First-principles data

We ran DFT-LDA on Fe₂CoNi₄W [P4/mmm, tetragonal] (m/n superlattice, m = 2, n = 2) (remark: doubtful: it includes the strain energy of another functional's geometry) and found that its ΔE_f is -0.05 eV/atom.
We ran r2SCAN meta-GGA on Ba₃GeO [Pm3̄m, cubic] and found that its ΔE_f is -1.50 eV/atom.
We ran r²SCAN+SOC on V3Mo3Si2 [R-3] (2 + 2 superlattice) and found that its ΔE_f is -0.50 eV/atom.
We ran r2SCAN meta-GGA on ZnSiO₃ [R3c, rhombohedral] and found that its ΔE_f is -2.30 eV/atom. In the lab, ZnSiO3 (phase not stated) shows a formation enthalpy of -1260 kJ/mol (298 K).